Calculated properties

CH<sub>3</sub>C(O)<sub>2</sub>CHC(CH<sub>2</sub>)O* → CH<sub>3</sub>C(O)<sub>2</sub>CHC(CH)O* + H* on Rh(100); rev-vdW-DF2; C-H bond length in the transition state (breaking bond) 1.61 Å; abs(ν<sub>imag</sub>) at the TS, rigid slab 807 1/cm; net adsorbate charge at the transition state from Bader analysis -1.32 e; zero-point vibrational energy correction to the forward reaction barrier -0.16 eV